MoNaCl6 in No. 148; PBEsol; volume per atom: 24.8 Å³ per atom
SnSr4Te5 in No. 139, [001] axis strained uniaxially by +1.5%; DD-RSH-CAM; calculated E_gap: 1.20 eV